1. the reaction HCHO* → HCO* + H* on Mo(110) precovered with 2.9 (CH3)3CN per nm², 1.75 nm² cell: RPBE//rev-vdW-DF2 (remark: not checked against measurements) ΔE of reaction with adsorbates at infinite separation -0.40 eV
2. zirconium(III) nitride (ZrN) (Fm$\bar{3}$m), stretched along [100] with all other stress components relaxed to a constant 2 GPa hydrostatic tension, stress and strain in excess of their hydrostatic values: DFT (r2SCAN) Zr-N bond length (most elongated bond of this type) under a tensile strain of 0% 2.299 Å, Zr-N bond length (most elongated bond of this type) under a tensile strain of 1% 2.322 Å, Zr-N bond length (most elongated bond of this type) under a tensile strain of 2.5% 2.356 Å, Zr-N bond length (most elongated bond of this type) under a tensile strain of 5% 2.414 Å, Zr-N bond length (most elongated bond of this type) under a tensile strain of 7.5% 2.471 Å